First-principles data

Crystal  Symmetry  Case  Functional  Remark  Result
atomic Br adsorbed on Ru(0001), with a quarter layer of O in hcp hollows (2×2)  -  coverage 0.99 per nm²  r2SCAN+rVV10  not checked against measurements  adsorption energy (negative if bound) -3.33 eV; adsorption energy with respect to 1/2 Br₂(g) -2.16 eV
gas-phase dissociative ionization e⁻ + ZnH(OEt) → Zn(OEt)⁺ + H + 2 e⁻  -  -  PBE0-D3(BJ)//ωB97X-D3(BJ)  not checked against measurements  thermodynamic threshold energy at 0 K 11.46 eV
amorphous In-Ga-Zn-O (In:Ga:Zn = 5:1:6)  -  Zn atom (bonded to 4 O at 1.86 to 2.19 Å), non-defective cell, melt-quench realization 1  HSE06 on r2SCAN geometries  such values missed their lab check; a learned potential made the glass  C_Q (e²qQ/h) of ⁶⁷Zn 37.3 MHz
gas-phase reaction ZnI2 + H2S → ZnI(SH) + HI  -  -  ωB97M(2)//PBE0-D3(BJ)  not checked against measurements; the barrier from the reactants' complex may be much higher  one-step activation enthalpy at 298 K relative to the separated reactants 61.3 kJ mol⁻¹
pristine Cu(111)  -  reaction [C4H9S]* + AlMe3 → Me* + [C4H9S]AlMe2 (AlMe3 = trimethylaluminium) at a full inhibitor layer of butanethiol (bound by BuSH → C4H9S* + ½ H2; 6.1 per nm²), less one molecule per cell,, 1.48 nm² surface unit cell, gas-phase pressure of 10 Pa  transition-state theory on optB88-vdW//r2SCAN+rVV10  not checked against measurements; with estimated vibrations  log10 of the net rate per site in s⁻¹ at 150 °C, for this reaction in the absence of competing ones -9.1; log10 of the net rate per site in s⁻¹ at 250 °C, for this reaction in the absence of competing ones -7.4; log10 of the net rate per site in s⁻¹ at 350 °C, for this reaction in the absence of competing ones -6.2
(110)-oriented AuAl₂ (calcium fluoride structure) with adsorbed fluorine at one atom per surface cell  -  in-plane cell area 153 Å²  r2SCAN  not checked against measurements; the bare face reconstructs in this cell  share of surface-reflected electrons that conserve k∥ 0.81; share of reflected electrons that change band 0.22
Rh2Si  Pnma  off-center O on Rh's site, the 4c Rh site whose nearest neighbor is Si at 2.39 Å  PBEsol  not checked against measurements  defect formation energy relative to the lowest-energy O site at the Rh-rich limit where a native defect becomes spontaneous 0.95 eV; defect formation energy relative to the lowest-energy O site at the Si-rich limit where a native defect becomes spontaneous 0.00 eV; relative formation energy of O (most stable site = 0) at chemical potentials midway between the two limits 0.00 eV
interstitial H near the interface of SiO2 on Si(001) (model 2)  -  0.4 Å into the Si from interface 2, bonded to 2 Si at charge +1, bonded to 1 Si at charge -1  HSE06  one site in one model  net spin moment, q = -1 0.00 μ_B; nearest-neighbour distance of the H atom (H–Si), q = -1 1.495 Å; IAO atomic charge of H for the defect in charge state -1 -0.14 e